With r²SCAN, we obtain for substitutional carbon on the oxygen site adjacent to a hydrogen interstitial (C_O–Hᵢ) in hafnia [Pca2₁] (most favourable atomic arrangement for each defect charge) (remark: its two charges lie on unlike sites or axes; not checked against measurements) a (1+/1-) defect level above the top of the valence band of 2.11 eV, a dε(+1/-1)/dP, referenced to the VBM of 3 meV/GPa and a pressure derivative of the (+1/-1) level depth below the conduction-band minimum of 8 meV/GPa.